HISS run on an O vacancy with added OH near the interface of nitrided SiO2 on the polar faces of 4H-SiC, 0.9 Å into the amorphous SiO2 from interface 1, the Si face, (0001), of 4H-SiC against nitrided SiO2 (remark: one site in one model; a metastable level in HSE06; a lower structure may be missing; the same calculation in HSE06 missed its lab check) finished: 0/-1 trap level above the valence band edge of 4H-SiC = 3.33 eV
TASK run on interstitial O near the interface of Al2O3 on 4H-SiC(0001), 0.4 Å into the amorphous Al2O3 from interface 2, the C face, (000-1), of 4H-SiC against Al2O3, bonded to 1 C + 2 Si at charge +2, bonded to 1 Al + 1 C at charge -2 (remark: one site in one model; a metastable level in HSE06; its depth differs with its charge; the same calculation in HSE06 missed its lab check) finished: +2/+1 trap level above the valence band edge of 4H-SiC = 0.31 eV